DFT results

According to r²SCAN+rVV10, bismuth(III) sulfide (Bi₂S₃) (R3̄m, rhombohedral) has a mean Bader basin volume V_Bader of Bi of 22.3 Å3 and a mean Bader basin volume V_Bader of S of 28.7 Å3.